Calculated properties

PBEsol + transition-state theory with r²SCAN vibrations predicts that Si_Ru-V_Ru pair in RuSi (Pm3̄m, No. 221) (remark: the same calculation in r2SCAN missed its lab check on diffusion in compounds; may depend on the cell's size) has a lg D of the migrating defect, D in cm² s⁻¹, 300 °C of -23.9.

RPBE + transition-state theory with r²SCAN vibrations gives an aluminum interstitial (Alᵢ) in RhAl (Pm3̄m, No. 221) (remark: the same calculation in r2SCAN missed its lab check on diffusion in compounds; a lower path may exist) a lg D of the migrating defect, D in cm² s⁻¹, 300 °C of -4.6.